First-principles data

[HSE06] CuAu-ordered Ga₀.₅Al₀.₅As in P-4m2, Na in an interstitial position, chemically ordered alloy: dNN(Na–Ga) at q = +1 = 2.62 Å